Computed values

Formula & Case & Method & Remark & Quadrupole coupling C_Q of ¹⁷O [MHz] \\
\hline
melt-quenched amorphous InGaZnO4 (quench rate 270 K/ps) & O atom (bonded to 1 In and 3 Ga; 2.94 Å from the defect) at interstitial H (charge -1; as H on metal; nearest metals Zn at 1.6 Å, In at 1.9 Å, Zn at 2.9 Å, In at 3.1 Å and Ga at 3.2 Å) & HSE06 on r²SCAN geometries & such values missed their lab check; a learned potential made the glass; usually not the lowest form at this charge & 1.08 \\